DFT results

With PBEsol, we obtain for Li2KAs [Pmmn] a V/N of 22.8 Å³/atom.